{"compound": "orthorhombic Al2Ga2N2PSb", "space_group": "Amm2", "method": "PET-OMat-S (machine-learned potential)", "ΔH_mix relative to Ga4N2PSb (Amm2) and Al4N2PSb (Amm2) [meV per atom]": 7.866}